SrAu2MgSn (space group I-4m2, #119); r2SCAN; volume: 24.2 Å³ per atom
Na2ClBr (space group P-4m2, #115); r2SCAN+rVV10; volume: 31.4 Å³ per atom